First-principles data

Calculations on H-containing P_Si complex near the SiO2/Si(001) interface (model no. 3) (Si side of interface 1, d = 0.3 Å) with DFT (r2SCAN) (remark: one site in one model; shallow levels aren't counted; the passivant doesn't stay bonded at the defect) yield a charge state stable for all Fermi levels in the Si band gap of 0.00 e.

Calculations on a regular Hf atom (as a self-trapping site) near the interface of HfO2/nitrided SiO2 on Si(001) (0.5 Å into a-SiO2 from interface 3, where SiO2 meets HfO2 (second interface), neighbours: 2 N, 3 O) with TASK (remark: one site in one model; shallow levels aren't counted) yield a charge state stable for all Fermi levels in the Si band gap of 0.00 e.